Calculated properties

- a free film of brookite (Pbca) TiO2, with water at a chemical potential of -1.0 eV from a free molecule's energy at 0 K, from bulk and surface energies alone: LDA on r²SCAN+rVV10 geometries (remark: the same calculation in r2SCAN+rVV10 missed its lab check; probably wrong, as the bulk phases come out in the wrong order; rough under about 2 nm) thickness above which it is more stable than the rutile (P42/mnm) phase (at that phase's density) 0.72 nm